DFT results

Formula & Symmetry & experiment & Theory & Bulk modulus [GPa] \\
\hline
Pd1 S2 Se2 Sn1 Sr1 & #125 & - & DFT-r2SCAN & 33 \\
As6 Mg3 Ni20 & #225 & - & DFT-r2SCAN & 163 \\
Cu1 Ga4 Li3 S8 & #81 & - & DFT-r2SCAN & 57 \\
Cs3SeS4 & C2/m & - & r²SCAN+rVV10 & 12 \\
Al2 S3 & #12 & - & DFT-r2SCAN & 84 \\
GeAs & P63/m & - & DFT-r2SCAN & 15 \\
Ca2 Cr1 N3 & #15 & - & DFT-r2SCAN & 99 \\
Ga2(CN2)3 & R-3c & - & DFT-r2SCAN & 103 \\
Cu1 O24 Ti11 & #21 & - & r²SCAN+U & 186 \\
As16 Ge8 Na1 Tl1 Zn6 & #1 & - & DFT-r2SCAN & 63 \\
ordered Sc$_9$Co$_4$Ga$_2$Ge$_{0.5}$Si$_{0.5}$ & #123 & - & DFT-r2SCAN & 83 \\
C1 Ga1 O2 Ti2 & #166 & - & DFT-r2SCAN & 114 \\
N12 Zr11 & #166 & - & DFT-r2SCAN & 230 \\
Ge1 Sc2 Se12 Zr4 & #12 & - & DFT-r2SCAN & 35 \\
NaCl-type AgI & - & bulk modulus = 26 GPa (B1, 298 K, high-pressure phase, extrapolated to zero pressure, Birch-Murnaghan fit with K0' assumed 5.4, high-pressure X-ray diffraction) & r²SCAN+rVV10 & 43 \\
Al1 Cu1 Pt4 & #65 & - & DFT-r2SCAN & 235 \\
Cd1 O40 Si8 Sr23 & #75 & - & DFT-r2SCAN & 56 \\
CsCdAs & P63/mmc & - & r²SCAN+rVV10 & 30 \\
Cr3 O12 Sc2 & #148 & - & r²SCAN+rVV10 & 18 \\
In1 Si23 & #223 & - & DFT-r2SCAN & 83 \\
Ta3Au & R-3m & - & DFT-r2SCAN & 206 \\
Rb2Ge2SiO7 & P21 & - & r²SCAN+rVV10 & 66 \\
Ir5Ge3 & R-3m & - & DFT-r2SCAN & 236 \\
Nb4W2AgBi & Cmcm & - & DFT-r2SCAN & 126 \\
As1 Ge1 Sn1 Te1 & #123 & - & r²SCAN+rVV10 & 62 \\
Bi32 Cu24 Eu1 La22 Th1 & #82 & - & r²SCAN+rVV10 & 71 \\
Mo3 Na2 Ni2 O12 & #33 & - & r²SCAN+U & 61 \\
ErMgNi & P-62m & - & DFT-r2SCAN & 75 \\
N32 Ni1 Si14 Tc1 & #2 & - & DFT-r2SCAN & 339 \\
Fe1 N2 Ti1 & #62 & - & DFT-r2SCAN & 200 \\
N3 Re1 Zr1 & #63 & - & DFT-r2SCAN & 311 \\
Ge1 In2 Mg1 N4 & #121 & - & DFT-r2SCAN & 149 \\